* ZrTiN (Pmn21, no. 31): PBE ΘD (elastic) 550.0 K
* YRe2SiB (Cmcm, no. 63): MACE-MPA-0 (machine-learned potential) ΘD (elastic) 320.7 K
* In3Ga2Sb5 (C2, no. 5): PBEsol (remark: doubtful) ΘD (elastic) 198.1 K
* MgZnSiGeO6 (R3, no. 146): SevenNet-0 (machine-learned potential) ΘD (elastic) 597.9 K